Calculated properties

According to rev-vdW-DF2, ZnAl2SnO6 in P-3m1 (+0.8% biaxial strain in the (0001) plane) has an atomic volume of 11.4 Å³/atom.

At the LDA level, trigonal MnSF in P3m1 (remark: not the ground state) shows a net magnetic moment μ of 1.33 Bohr magnetons per atom.

At the GFN1-xTB (tight binding) level, tetragonal PbSe₂ in I4/mcm (+1.5% axial strain along [100] at fixed cross-section) (remark: without LO-TO splitting) shows a highest Γ-point phonon frequency of 297 cm-1.

According to PET-MAD-S 1.6 (machine-learned potential), CdLa2N2 in I4/mmm (remark: doubtful: it relaxed to a cell whose proportions differ from the given one's by over 8%) has an E_form of -1.14 eV/atom.

At the PET-OMat-S (machine-learned potential) level, tetragonal Al₂InP₂Sb in I-4m2 (remark: without LO-TO splitting) shows a highest Γ-point phonon frequency of 379 cm-1.

According to r2SCAN+D4, monoclinic BeCd₂MgS₄ in Pm (remark: without LO-TO splitting) has a highest Γ-point phonon frequency of 530 cm-1.

According to r2SCAN, tetragonal Al₃RuFe₂ in P4/mmm (remark: doubtful: it relaxed to a cell whose proportions differ from the given one's by over 8%) has a net magnetic moment μ of 0.66 Bohr magnetons per atom.

At the PBEsol level, tetragonal ZrSrO₂Se in P4mm shows a Debye temperature from elastic constants of 338.6 K.

At the AM05 level, monoclinic ZrPbK₂Te₄ in P2/m shows an atomic volume of 35.1 Å³/atom.

At the PET-OMat-S (machine-learned potential) level, monoclinic InScN₂ in C2/m shows an E_form of -0.81 eV/atom.

At the HSEsol level, orthorhombic NiCu₃ in Pmm2 (keeping the Cu₃Al lattice) shows an electronic DOS in a window of about ±0.2 eV centered on the Fermi energy of 0.301 states/eV per atom and a mean carrier speed at the Fermi energy of 6.880 10⁵ m/s.

At the PBEsol level, hexagonal TiK₂H₆ in P-62m (keeping the K₂HfH₆ lattice) (remark: doubtful: two programs disagree under PBEsol; without LO-TO splitting) shows a highest Γ-point phonon frequency of 1382 cm-1.